Simulation summary

Crystal  Case  Functional  Remark  Result
hydroxylated wurtzite ZnO(0001), with 5.6 bridging OH per nm²  surface O atom (bonded to 3 Zn, and to In of the adsorbate; level with the adsorbate-free surface's top heavy atom) beside the adsorbed product of the step O-H* + InCp → O-In* + CpH, coverage 0.92 per nm²  PBEsol ΔSCF on r²SCAN+rVV10 geometries  its lab check passed, but had no case like this; the slab has an unscreened polarization field; the slab's own field lowers the top's lines by roughly 0.2 eV against the substrate's; the product may have lower forms  core-level O 1s binding energy (from the vacuum level of the adsorbate-free surface, calibrated to one measured line) 532.74 eV; core-level O 1s binding-energy shift (relative to the substrate's own line) -0.79 eV
α-cristobalite SiO₂(101) surface with 4.9 single silanol groups per nm²  O atom (in C10H24N3O3W; bonded to H and O; accepting 2 H bonds from O, donating an H bond to O) of the adsorbed product of the step O-W(NtBu)2(NMe2)* + O3 → O-W(NtBu)2(NMeCH2-OOOH)* (earlier: W(NtBu)2(NMe2)2 binds at O-H and loses NMe2 as HNMe2), coverage 0.61 per nm²  r²SCAN ΔSCF on r²SCAN+rVV10 geometries  its lab check passed, but had no case like this; the product may have lower forms; less sure, as electrons probably drifted into a level that the hole pulls down  core-level O 1s binding energy (from the vacuum level of the adsorbate-free surface, calibrated to one measured line) 539.26 eV; core-level O 1s binding-energy shift (relative to the substrate's own line) 1.29 eV; final-state (screening) part of the O 1s shift (relative to the substrate's own line) -0.58 eV
hydroxylated monoclinic HfO2(-111), with 2.3 terminal OH and 2.3 bridging OH per nm²  surface O atom (bonded to 2 Hf; accepting an H bond from N; 0.7 Å below the adsorbate-free surface's top heavy atom) beside reacted Ta(NtBu)(NEt2)3 (turned into C16H40N4Ta (with H from the slab, on O)), coverage 0.57 per nm²  r²SCAN ΔSCF on r²SCAN+rVV10 geometries  its lab check passed, but had no case like this; other products may be lower  core-level O 1s binding energy (from the vacuum level of the adsorbate-free surface, calibrated to one measured line) 534.07 eV; core-level O 1s binding-energy shift (relative to the substrate's own line) -1.13 eV; initial-state part of the O 1s shift (relative to the substrate's own line) -1.10 eV; final-state (screening) part of the O 1s shift (relative to the substrate's own line) -0.03 eV
hydroxylated α-Al2O3(0001), with 15.3 bridging OH per nm²  surface O atom (bonded to H and Al, and to Ga of the adsorbate; donating 2 H bonds to O; 0.2 Å above the adsorbate-free surface's top heavy atom) beside intact adsorbed GaBr3, coverage 0.73 per nm²  HSE06 ΔSCF on r²SCAN+rVV10 geometries  its lab check passed, but had no case like this  core-level O 1s binding energy (from the vacuum level of the adsorbate-free surface, calibrated to one measured line) 536.50 eV; core-level O 1s binding-energy shift (relative to the substrate's own line) 2.34 eV
hydroxylated monoclinic ZrO2(-111), with 4.5 bridging OH per nm²  surface O atom (bonded to 3 Zr, and to Si of the adsorbate; 1.0 Å below the adsorbate-free surface's top heavy atom) beside intact adsorbed SiH2Cl2, coverage 0.75 per nm²  HSE06 ΔSCF on r²SCAN+rVV10 geometries  its lab check passed, but had no case like this; at best metastable, as a reacted form is lower; a bond of the surface opens  core-level O 1s binding energy (from the vacuum level of the adsorbate-free surface, calibrated to one measured line) 535.13 eV; core-level O 1s binding-energy shift (relative to the substrate's own line) 0.49 eV
bare (110)-oriented surface of rutile-structured TiO₂  surface O atom (bonded to H and 2 Ti; level with the adsorbate-free surface's top heavy atom) beside reacted acetic acid (split into C2H3O2 (on Ti) and H (on O)), coverage 0.87 per nm²  r²SCAN ΔSCF on r²SCAN+rVV10 geometries  other products may be lower  core-level O 1s binding energy (from the vacuum level of the adsorbate-free surface, calibrated to one measured line) 537.33 eV; core-level O 1s binding-energy shift (relative to the substrate's own line) 1.27 eV; initial-state part of the O 1s shift (relative to the substrate's own line) 0.00 eV; final-state (screening) part of the O 1s shift (relative to the substrate's own line) 1.27 eV